Calculated properties

Crystal & Symmetry & System & Functional & Remark & Result \\
\hline
Ga$_3$PSb$_2$ & #119 & (100) face, 4.2 Å thick film & HSE06 & - & E$_{vac}$ − E$_{CBM}$ 3.83 eV \\
InGaS2 & P-6m2 & Br substituting for S (next to 3 In), 6.25% Br & optB86b-vdW & doubtful: the moment doesn't fit the electron count, so bands are partly filled on this k-mesh & total spin magnetic moment of the cell 0.558 μB; largest local magnetic moment (spin contribution) 0.079 μB \\
zinc-blende InSb & - & neutral In self-interstitial (In$_{i}$), 32-atom simulation cell, Sb-rich chemical potentials & PBE+D3(BJ) & doubtful & defect formation energy 1.34 eV \\
SnHf & #198 & - & PBEsol & - & average DOS within approximately ±0.2 eV of the Fermi level 0.845 states/eV per atom \\